First-principles data

Q: What does r²SCAN give for an O atom (bonded to 2 In and 2 Ga; to 2 In and 1 Ga without the defect; 3.60 Å from the defect) at interstitial H (charge -1; as a hydroxyl; nearest metals In at 2.7 Å, In at 2.9 Å, Ga at 3.1 Å, Ga at 3.2 Å and In at 3.2 Å) in amorphous In-Ga-Zn oxide (In:Ga:Zn = 1:2:1) (remark: not checked against measurements; a learned potential made the glass; metals trap two of the electrons, and in HSE06 such forms are almost never as stable as charge +1; includes a lasting rearrangement of the glass; without the cell's charged background, about 0.2 eV higher per unit of positive charge; with the core hole its sign may differ)?
A: The initial-state O 1s binding-energy shift (relative to its element's mean in the defect-free film) is 0.21 eV and the initial-state O 1s binding-energy shift (relative to the same atom without the defect) is 0.03 eV.

Task: estimate the r²SCAN result for an O atom (bonded to 1 In and 2 Ga; 2.53 Å from the defect) at interstitial H (charge +1; as a hydroxyl; nearest metals In at 2.7 Å, In at 2.7 Å, In at 2.8 Å, Ga at 3.0 Å and Ga at 3.4 Å) in non-crystalline In-Ga oxide of metal composition In:Ga = 1:1 (remark: not checked against measurements; a learned potential made the glass; without the cell's charged background, about 0.2 eV higher per unit of positive charge; with the core hole its sign may differ).
Answer: initial-state O 1s binding-energy shift (relative to its element's mean in the defect-free film) 0.46 eV and initial-state O 1s binding-energy shift (relative to the same atom without the defect) 0.09 eV

Q: What does r²SCAN give for an O atom (bonded to 1 In and 3 Zn; 3.66 Å from the defect) at an O vacancy (charge +2; the missing O was bonded to 3 In and 1 Zn; nearest metals In at 2.1 Å, In at 2.4 Å, In at 2.7 Å, Zn at 2.8 Å and Zn at 3.4 Å) in non-crystalline In–Ga–Zn oxide with [In]:[Ga]:[Zn] = 2:1:3 (remark: not checked against measurements; a learned potential made the glass; includes a lasting rearrangement of the glass; without the cell's charged background, about 0.2 eV higher per unit of positive charge; with the core hole its sign may differ)?
A: The initial-state O 1s binding-energy shift (relative to its element's mean in the defect-free film) is 0.35 eV and the initial-state O 1s binding-energy shift (relative to the same atom without the defect) is -0.10 eV.

Q: What does r²SCAN give for an O atom (bonded to 3 In and 1 Ga; 3.49 Å from the defect) at an O vacancy holding one H (charge +1; as H on metal; the missing O was bonded to 1 In and 2 Ga; nearest metals Ga at 1.8 Å, Ga at 2.0 Å, In at 2.6 Å, In at 3.3 Å and In at 3.3 Å) in non-crystalline In-Ga oxide of metal composition In:Ga = 2:1 (remark: not checked against measurements; a learned potential made the glass; without the cell's charged background, about 0.2 eV higher per unit of positive charge; with the core hole its sign may differ)?
A: The initial-state O 1s binding-energy shift (relative to its element's mean in the defect-free film) is 0.07 eV and the initial-state O 1s binding-energy shift (relative to the same atom without the defect) is 0.06 eV.